DFT results

1. bare RuAl(110), surface Ru atom (bonded to H, 6 Al and 4 Ru; 0.1 Å above the adsorbate-free surface's top heavy atom) beside reacted SiH2(NMe2)2 (split into C4H12N2Si (on Al and Ru) and 2 × H (on Ru)), coverage 1.00 per nm²: PBEsol ΔSCF on r²SCAN+rVV10 geometries (remark: its lab check passed, but had no case like this; other products may be lower) ΔE$_{B}$(Ru 3d5/2) relative to the substrate line -0.07 eV
2. adsorbate-free Ru(0001), surface Ru atom (bonded to 9 Ru, and to O of the adsorbate; level with the adsorbate-free surface's top heavy atom) beside intact adsorbed SiMe3(OH), coverage 0.99 per nm²: r²SCAN+rVV10 smallest bond length d(Ru–Ru) 2.60 Å, length of the longest ruthenium–ruthenium bond 2.73 Å, Ru(surface)-O(adsorbate) bond distance 2.22 Å
3. the gas-phase dissociative ionization e⁻ + CClBrI → CBrI + Cl⁺ + 2 e⁻: B2GP-PLYP-D3(BJ)//ωB97X-D3(BJ) (remark: not checked against measurements) thermochemical threshold at 0 K 15.95 eV
4. reaction AlH(acac)* → Al(acac)* + H* on Co(0001), acac: acetylacetonate: r²SCAN+rVV10//rev-vdW-DF2 (remark: this method puts whole depositions too far uphill) reaction energy for separately adsorbed reactants and products -0.14 eV
5. bare a-InGaZnO$_{4}$, Cl atom (in Cl2HSi; bonded to Si) of reacted SiHCl3 (split into Cl2HSi (on O and Zn) and Cl (on Ga)), coverage 0.86 per nm²: r²SCAN ΔSCF on r²SCAN+rVV10 geometries (remark: its lab check passed, but had no case like this; one small patch, and a learned potential made the glass; other products may be lower) E$_{B}$(Cl 2p3/2) (adsorbate-free surface E$_{vac}$ = 0, calibrated to one experimental line) 205.85 eV
6. an isolated pair of neutral Ca and Xe atoms, lowest electronic state found, relative to the separate atoms: scalar-relativistic MP2 (remark: not checked against measurements) V(r = 3.25 Å) 0.296 eV, V(r = 3.5 Å) 0.165 eV, V(r = 3.75 Å) 0.083 eV, V(r = 4 Å) 0.032 eV, V(r = 4.4 Å) -0.009 eV
7. parallel InSe bilayer along the AbbA BccB → AbbA CaaC sliding path, at +1% biaxial strain, sites lettered from the bottom, anions in capitals: HSE06-D3(BJ) on r²SCAN+rVV10 geometries (remark: not checked against measurements) change in the vacuum-to-vacuum electric potential difference, top minus bottom -10.5 mV, switchable vertical polarization in 2D (half the absolute difference in areal dipole density between the two states) 0.047 pC/m
8. CaF$_{2}$ [Fm$\bar{3}$m, #225], fluorite-type structure, in tension along [100], other stresses relaxed: r2SCAN (remark: not checked against measurements; in r2SCAN an instability sets in before the peak) nominal tensile strain at the stress maximum 50 %
9. a 4-atom Ta cluster on bare monoclinic HfO2(-111), lowest form found, unreacted with the surface: rev-vdW-DF2 (remark: the same calculation in r2SCAN+rVV10 missed its lab check) energy per atom relative to the bulk metal 2.46 eV, binding energy per atom relative to free atoms (positive = bound) 5.80 eV
10. gaseous Co(O2CH)2, name: bis(formato)cobalt: ωB97M-V//ωB97X-D3(BJ) Co 3d component of the MO hosting the attached electron after anion rearrangement 62 %, Co 4s component of the MO hosting the attached electron after anion rearrangement 31 %, O 2p component of the MO hosting the attached electron after anion rearrangement 5 %, rms radius of the added electron's orbital after rearrangement of the anion 1.3 Å
11. Ti(NH$_{3}$)F(ad) → Ti(NH$_{2}$)(HF)(ad) on TiN(100) (N/Ti-terminated): r²SCAN+rVV10//rev-vdW-DF2 (remark: the same calculation in rev-vdW-DF2 missed its lab check; only an estimate, as no saddle converged; a reactant or product has no intact minimum) E$_{a}$ from the adsorbed reactant 1.68 eV
12. low quartz (SiO$_{2}$), C$_{Si}$–Zr$_{Si}$ pair, charge 0, C1 symmetry, local vibrational mode: the 5th highest of 5, mostly of atoms other than the defect's C, in a phonon gap: r2SCAN (remark: its lab check passed, but had no case like this; the structure may be metastable in r2SCAN; may lie within the host's longitudinal optical band) ¹²C→¹³C isotope shift of the harmonic frequency for the defect's C atom -3.0 cm⁻¹
13. HF$_{2}$⁻ attack on a GeF$_{3}$-SiH$_{3}$ cluster representing SiGe with Ge–Si bond rupture in aqueous medium, 3 further explicit waters, etchant at 1 mol/L, associative path: r²SCAN-D4/SMD//B3LYP-D4 (remark: this method missed its lab check) reactant-complex free energy at 25 °C, referenced to the free reactants 23.7 kJ mol⁻¹, Gibbs free energy at 25 °C of adduct intermediate Int1 referenced to the infinitely separated reactants -16.7 kJ mol⁻¹, Gibbs free energy of TS2 (Ge–F bond formation with H transfer) relative to the separated reactants at 25 °C -9.8 kJ mol⁻¹, Gibbs free energy change from the separated reactants to the second intermediate, an adduct, at 25 °C -15.0 kJ mol⁻¹, free energy of the third transition state (Ge-Si bond breaking with hydrogen transfer) with respect to the isolated reactants at 25 °C 99.1 kJ mol⁻¹, Gibbs free energy change from the separated reactants to the product complex at 25 °C -59.2 kJ mol⁻¹
14. homogeneous gas reaction in which RhCl(PF₃) oxidatively adds H₂O to afford RhH(OH)Cl(PF₃): ωB97X-D3(BJ) (remark: a species has a lower, rearranged form) change in entropy from reactants to products at 298 K and 1 bar -152.1 J/(mol K), change in zero-point energy on reaction 3.4 kJ mol⁻¹
15. Cl-Si(100)(2×1) with one Si-Cl bond on each dimer atom, one impact of a neutral 15 eV Ar atom, incident along the normal, aimed at a point 0.1 Å from the middle of the widest gap between the top atoms, on a line that passes 1.90 Å from Si 1.2 Å below the top and 0.15 Å from Si 2.5 Å below the top, slab at 0 K, depths below the host's highest atom, negative above it: r²SCAN molecular dynamics (remark: one trajectory, not a mean) projectile depth position (t = 48.4 fs) -0.73 Å, projectile depth position (t = 56.6 fs) -0.09 Å, projectile depth position (t = 71.4 fs) 0.78 Å, projectile depth position (t = 146.4 fs) 0.95 Å, projectile depth position (t = 314.4 fs) 0.05 Å, projectile depth position (t = 434.4 fs) -2.45 Å
16. ZrB$_{2}$ [P6/mmm, #191], vacancy-mediated migration of Ru, on Zr's site, paired with a vacancy of Zr: r2SCAN (remark: this method missed its lab check; may not be converged with the cell's size; an upper bound) diffusion activation energy at constant vacancy concentration 4.37 eV